gaseous GeMe(NH2)3, name: triamino(methyl)germane by binary-encounter-Bethe (BEB) theory on G0W0 levels//ωB97X-D3(BJ) (remark: not checked against measurements) => total electron-impact ionization cross section at 10 eV 0.139 Å², total electron-impact ionization cross section at 12 eV 0.828 Å², total electron-impact ionization cross section at 15 eV 2.42 Å², total electron-impact ionization cross section at 20 eV 5.76 Å², total electron-impact ionization cross section at 30 eV 10.5 Å², total electron-impact ionization cross section at 50 eV 14.4 Å²